First-principles data

VPtAl2 (P4/mmm) by RPA@r2SCAN → energy of formation -0.65 eV/atom